{"compound": "intermetallic Fe2Pt", "system": "film with its surfaces parallel to the (001) planes, approximately 11 Å thick", "method": "DFT (r2SCAN)", "electronic density of states near the Fermi level (within about 0.2 eV) [states/eV per atom]": 0.796, "spin polarisation near the Fermi level [%]": -62.10, "maximum atom-resolved spin moment [Bohr magnetons]": 3.416}
{"compound": "Ta5W", "space_group": "Cmmm", "system": "(100) surface, 13.8 Å film", "method": "hybrid DFT (HSE06)", "electronic density of states near the Fermi level (within about 0.2 eV) [states/eV per atom]": 0.975}
{"compound": "intermetallic MgCu2In(110)", "space_group": "Fm-3m, #225", "system": "6.6 Å thin film", "method": "DFT (r2SCAN)", "remark": "doubtful", "electronic density of states near the Fermi level (within about 0.2 eV) [states/eV per atom]": 0.398}
{"compound": "Ti6Ta2Mo", "space_group": "P-3", "system": "(0001) surface, 5.6 Å film", "method": "DFT-PBEsol", "remark": "doubtful: the cells may differ in a second way, such as a distortion that only some of them made, so their differences needn't come from the stated change", "electronic density of states near the Fermi level (within about 0.2 eV) [states/eV per atom]": 1.727}
{"compound": "intermetallic AgCu5(110)", "space_group": "P4/mmm, #123", "system": "3.7 Å thin film", "method": "BEEF-vdW", "electronic density of states near the Fermi level (within about 0.2 eV) [states/eV per atom]": 0.295}
{"compound": "intermetallic NbCu2", "system": "film with its surfaces parallel to the (110) planes, approximately 10 Å thick, {100} in cubic notation", "method": "hybrid DFT (HSE06)", "electronic density of states near the Fermi level (within about 0.2 eV) [states/eV per atom]": 0.553}
{"compound": "CoNi2Cu5", "space_group": "R3m", "system": "(11-20) surface, 5.0 Å film", "method": "DFT-PBEsol", "electronic density of states near the Fermi level (within about 0.2 eV) [states/eV per atom]": 0.880, "spin polarisation near the Fermi level [%]": -50.58, "maximum atom-resolved spin moment [Bohr magnetons]": 1.872}
{"compound": "intermetallic LaIr2In2(100)", "space_group": "I4/mmm, #139", "system": "6.4 Å thin film", "method": "r²SCAN+SOC", "electronic density of states near the Fermi level (within about 0.2 eV) [states/eV per atom]": 0.744}
{"compound": "intermetallic SrCu4Ga4(100)", "space_group": "I4/m, #87", "system": "8.3 Å thin film", "method": "BEEF-vdW", "remark": "doubtful", "electronic density of states near the Fermi level (within about 0.2 eV) [states/eV per atom]": 0.265}
{"compound": "intermetallic CaIn2SnBi2(010)", "space_group": "Pmc21, #26", "system": "10.7 Å thin film", "method": "N12", "electronic density of states near the Fermi level (within about 0.2 eV) [states/eV per atom]": 0.385}
{"compound": "intermetallic NbNi(101)", "space_group": "P4/mmm, #123", "system": "13.2 Å thin film", "method": "r²SCAN+rVV10", "electronic density of states near the Fermi level (within about 0.2 eV) [states/eV per atom]": 1.058}
{"compound": "intermetallic Ni5Al", "system": "film with its surfaces parallel to the (010) planes, around 11 Å thick, {110} surface in the parent cubic setting, substitutional Pt on the outermost Ni sites", "method": "DFT-PBEsol", "electronic density of states near the Fermi level (within about 0.2 eV) [states/eV per atom]": 1.193, "spin polarisation near the Fermi level [%]": -37.37, "maximum atom-resolved spin moment [Bohr magnetons]": 0.414}